Within r2SCAN meta-GGA, a free-standing 1.47 nm diameter [100] nanowire of TiSi2 in Cmcm (42 atoms per repeat, as Ti14Si28) is found to have a broken-bond fraction of the ideal bulk-truncated structure (bulk bonds ≤ 3.1 Å) of 16 % and a fraction of atoms with CN < CN_bulk in the ideal bulk-truncated structure of 48 %.